[GFN1-xTB (tight binding)] AlGaIn2N4 [I-42m, no. 121]: relative energy vs. I-4 ordering = 17.02 meV atom⁻¹
[HSE06] SnMg2SiN4 [I-42m, no. 121] (remark: doubtful: it includes the strain energy of another functional's geometry): relative energy vs. I-4 ordering = 29.66 meV atom⁻¹